Simulation summary

* Li9Sb2As in Immm: MACE-MPA-0 (machine-learned potential) bulk modulus 35 GPa